ZnC8O4F4·4H2O [P-1, triclinic], electrons in the conduction band
functional: HSE06 with spin–orbit coupling
remark: The electrons are so heavy that they may hop rather than move in bands, which the calculation assumes
thermopower at 900 K for a doping level of 1e+18 cm⁻³: -746 μV K⁻¹
thermopower at 900 K for a doping level of 1e+19 cm⁻³: -548 μV K⁻¹
thermopower at 900 K for a doping level of 1e+20 cm⁻³: -349 μV K⁻¹
thermopower at 900 K for a doping level of 1e+21 cm⁻³: -141 μV K⁻¹

NbInO3 [R-3, rhombohedral]
functional: DFT (r2SCAN)
static dielectric constant: 23.0